At the DFT (PBE) level, C14 TaCo2 [P63/mmc, #194] (FM spin arrangement) shows a formation energy from the elements of -0.21 eV atom⁻¹. According to RPBE, HfSiC2 [P63mc] (remark: doubtful: it includes the strain energy of another functional's geometry) has a formation energy from the elements of -0.06 eV atom⁻¹. At the DFT (PBE) level, Ta2Nb2CrWN6 [P-6, #174] (remark: doubtful) shows a formation energy from the elements of -0.78 eV atom⁻¹. According to PET-OMat-S (machine-learned potential), Sc2InGaN4 [P3m1] (P3m1 order with 30% unlike pairs) has a formation energy from the elements of -0.93 eV atom⁻¹. At the WC level, ordered Si2.5Ge0.5N4 [Cc, #9] (remark: doubtful: it includes the strain energy of another functional's geometry) shows a formation energy from the elements of -0.98 eV atom⁻¹. At the PBE+U level, EuTiSi2O7 [Cmcm, #63] shows a formation energy from the elements of -3.38 eV atom⁻¹. At the DFT (PBE) level, Cd2SnO4 [Pbam] shows a formation energy from the elements of -1.32 eV atom⁻¹. At the r2SCAN meta-GGA level, intermetallic HgTiPt2 [Fm-3m, #225] shows a formation energy from the elements of -0.49 eV atom⁻¹. At the r2SCAN meta-GGA level, SrCaPt3O8 [R3m] (remark: doubtful: it includes the strain energy of another functional's geometry) shows a formation energy from the elements of -1.51 eV atom⁻¹. According to revPBE, TiZr2TaSi4 (titanium zirconium tantalum silicide) [Pmm2, #25] (remark: doubtful: it includes the strain energy of another functional's geometry) has a formation energy from the elements of -0.45 eV atom⁻¹. According to PBE+D3(BJ), Mg3ZnS4 [Pm-3m] has a formation energy from the elements of -1.36 eV atom⁻¹. At the MACE-MPA-0 (machine-learned potential) level, AgP3 (silver phosphide) [Pm-3m, #221] shows a formation energy from the elements of 0.71 eV atom⁻¹. Experimentally, AgP3 (phase not stated) has a formation enthalpy of -16.6 kcal/mol (298 K). According to DFT-LDA, SnCO4 [C2] (remark: doubtful: it includes the strain energy of another functional's geometry) has a formation energy from the elements of -1.43 eV atom⁻¹. According to DFT (PBE), intermetallic Y2CoIn8 [P4/mmm, #123] has a formation energy from the elements of -0.32 eV atom⁻¹. According to PET-OMAD-S (machine-learned potential), WSe3 [Pm-3m] (remark: doubtful: it includes the strain energy of another functional's geometry) has a formation energy from the elements of 0.21 eV atom⁻¹. At the DFT (PBEsol) level, intermetallic MoIn4 [Immm, #71] shows a formation energy from the elements of 0.49 eV atom⁻¹. At the rev-vdW-DF2 level, ScBN2 [P-6m2, #187] shows a formation energy from the elements of 0.19 eV atom⁻¹. According to optB88-vdW, Na4BaCS [P-6m2, #187] (remark: doubtful: it includes the strain energy of another functional's geometry) has a formation energy from the elements of 0.01 eV atom⁻¹. According to MACE-MPA-0 (machine-learned potential), AuAgZn2 [P4/mmm] has a formation energy from the elements of -0.14 eV atom⁻¹. According to SCAN, YScN2 (yttrium scandium nitride) [P4/mmm, #123] has a formation energy from the elements of -2.05 eV atom⁻¹. According to PET-MAD-S 1.6 (machine-learned potential), TaRu11 [R32] has a formation energy from the elements of -0.07 eV atom⁻¹. According to DFT (PBE), InTaO4 (indium tantalum oxide) [Cmmm, #65] has a formation energy from the elements of -2.31 eV atom⁻¹. According to WC, PbZnSSe [Pmm2, #25] has a formation energy from the elements of -0.43 eV atom⁻¹. According to r²SCAN+D3(BJ), B2NP [Amm2, #38] has a formation energy from the elements of -0.27 eV atom⁻¹.